Calculated properties

According to PBEsol, a (100)-oriented Hf₃Al₂ surface in P4₂/mnm (film 3.7 angstroms in thickness) has a surface energy per unit area of 2.17 J/m2. At the HSEsol level, a (100)-oriented Ag₂CuInS₄ surface in I4̄ (film 5.6 angstroms in thickness) shows a theoretical energy gap of 1.67 eV. At the r2SCAN+D3(BJ) level, a two-dimensional crystal of ZrSnSe₄ in Cmc2₁ (layer count 1) shows a formation energy per atom of -0.88 eV per atom. According to r2SCAN+D3(BJ), a (100)-oriented ordered ZnSn₀.₅Ge₀.₅As₂ surface in I4̄ (film 8.6 angstroms in thickness) has a theoretical energy gap of 0.29 eV. According to r²SCAN, a (110) surface slab of Cs₂NaTiCl₆ (~11 Å thick, outermost Cl replaced by I) has an ionization potential (IP) of 4.85 eV. At the vdW-DF-cx level, Fe₃Co₂Pt₇Ni₂ in P4/mmm shows an electronic DOS in a window of about ±0.4 eV centered on the Fermi energy of 1.120 states/eV per atom, a spin polarization near the Fermi level of -31.97 % and a maximum local spin moment of 2.874 Bohr magnetons. According to vdW-DF-C09, the (100) surface of Ni8Sb in I4/mmm (11.3 Å film) (remark: doubtful: it includes the strain energy of another functional's geometry) has a surface energy per unit area of 2.90 J/m2. At the r²SCAN level, a neutral Lu-on-Ra antisite (Lu_Ra) in Ra₂LuMoO₆ in Fm3̄m (40-atom supercell) shows an electronic DOS in a window of about ±0.4 eV centered on the Fermi energy of 0.478 states/eV per atom. At the rev-vdW-DF2 level, a (100)-oriented surface of dreyerite (BiVO₄) (film 11.0 angstroms in thickness) shows a CBM depth below vacuum of 5.04 eV. At the rev-vdW-DF2 level, a neutral La interstitial (Laᵢ) in La₃Pt₄Zn₄ in C2/m (33-atom supercell) shows an electronic DOS in a window of about ±0.4 eV centered on the Fermi energy of 0.543 states/eV per atom. At the PBEsol level, Ti₄MoC₄ in I4/m shows an electronic DOS in a window of about ±0.2 eV centered on the Fermi energy of 0.454 states/eV per atom. According to HSEsol, the (10-11) surface of Co2Cu2Al in R-3m (4.4 Å film) has a magnetization M of 0.76 μB per atom.